Simulation summary

[r²SCAN] tetragonal lanthanum cobalt nickel phosphide La2Co3NiP4 in No. 115, (101)-oriented surface, outermost layer half a plane of La, subsurface CoP: E_vac − EF = 2.66 eV
[r2SCAN with HSE06 band edges] Sr2ZnWO6 in P21/c, Li on Sr's site, in the growth that favours it most (remark: The perfect crystal gains by a distortion that a defect or a carrier set off in another calculation, so it is probably unstable at 0 K, and these numbers are for the undistorted form): formation energy in the +1 charge state with the Fermi level at the valence band maximum = 1.56 eV, formation energy in the -1 charge state with the Fermi level at the valence band maximum = 3.42 eV
[r2SCAN with HSE06 band edges] monoclinic SrCuSbOSe2 in No. 11, La atom occupying a Sr lattice site, in the growth regime where the defect forms most readily: formation energy with the Fermi level at midgap = 0.64 eV
[r2SCAN with HSE06 band edges] tetragonal Zn2GeSiN4 in No. 82, Sb atom occupying a Ge lattice site, chemical potentials set by the host's decomposition products: formation energy in the +1 charge state with the Fermi level at the valence band maximum = 0.26 eV
[r2SCAN with HSE06 band edges] BaCuSeF in P4/nmm, F on Se's site (remark: further charges may be stable): (-/+) thermodynamic transition level above the valence band edge = 1.08 eV, (-/+) thermodynamic transition level below the conduction band edge = 1.46 eV
[HSE] SrNb2V2O11 in Cm, O vacancy, site 4b at 0.47 0.26 0.74 (remark: further charges may be stable; By its imaginary polar vibration the perfect crystal would distort at 0 K, and these numbers are for the undistorted form): (+/2+) thermodynamic transition level above the valence band edge = 3.12 eV, (+/2+) thermodynamic transition level below the conduction band edge = 0.58 eV
[r2SCAN+rVV10] orthorhombic barium lanthanum silver sulfide BaLaAgS3 in No. 63, (001)-oriented surface, outermost layer half a plane of BaAgS, subsurface S: energy of occupied surface states above the valence band maximum = 0.27 eV, mean tensile surface stress (τ11 + τ22)/2 = -0.1 N/m
[r2SCAN with HSE06 band edges] rhombohedral lanthanum yttrium oxide La3YO6 in No. 148, Cl atom occupying an O lattice site, 18f (0.03, 0.21, 0.41), growth conditions giving the lowest defect formation energy: formation energy with the Fermi level at midgap = -0.27 eV